DFT results

Formula & Space group & Case & Method & Formation energy [eV] \\
\hline
B2 BePd & - & V$_{Pd}^{0}$ center, palladium chemical potential at its upper limit & LDA & 2.20 \\
perovskite UNaO$_3$ & - & V$_{O}^{0}$ center, oxygen chemical potential at its upper limit & r²SCAN+U & 5.30 \\
rhombohedral Bi$_2$Se$_3$ & R$\bar{3}$m, No. 166 & V$_{Se}^{0}$ center, selenium chemical potential at its upper limit & r2SCAN & 1.84 \\
Ag2SnTe3 & Imm2 & neutral Te vacancy, Te-rich & r²SCAN+rVV10 & 1.23 \\
ZrTe$_4$ & P4/mcc, No. 124 & V$_{Zr}^{0}$ center, zirconium chemical potential at its upper limit & r2SCAN & 5.17 \\
rhombohedral SbSiTe3 & R-3 & neutral V_Te, under tellurium-rich conditions & r2SCAN & 1.59 \\
As$_2$Te$_2$S & R$\bar{3}$m, No. 166 & V$_{As}^{0}$ center, arsenic chemical potential at its upper limit & r²SCAN+rVV10 & 1.51 \\
Al$_3$Sr$_3$N$_5$ & P$\bar{1}$, No. 2 & V$_{Al}^{0}$ center, aluminum chemical potential at its upper limit & r2SCAN & 7.06 \\